Calculations on the polar dissociation of an isolated Fe(OAc)3 molecule to Fe(OAc)2⁺ and OAc⁻ by electron impact with B2GP-PLYP-D3(BJ)//ωB97X-D3(BJ) (remark: not checked against measurements) yield a thermodynamic energy threshold E_thr at 0 K of 7.91 eV.
Calculations on a Hf atom (bonded to 5 O at 1.91 to 2.17 Å; 2.5 Å from the defect's centre; at the SiO2/HfO2 interface nearest the channel's upper face) at an O vacancy (charge 0; 0.9 Å into the amorphous SiO2 from the SiO2/HfO2 interface nearest the channel's upper face) in a stack of HfO2-on-SiO2 dielectric stack on the (001) surface of silicon with HSE06 ΔSCF (remark: atoms' shifts narrowly missed their lab check; one small model of the interface; includes a wider rearrangement of the stack; its carriers may lie in a trap of the stack's own; atoms move off their sites; a lower structure may be missing; without the defect, a final state kept from drawing electrons into an empty level; a final state kept from drawing electrons into an empty level; the frozen core made Hf's shifts 21% too large in test molecules) yield a Hf 4f core-level shift relative to the same atom in the defect-free structure of 0.19 eV.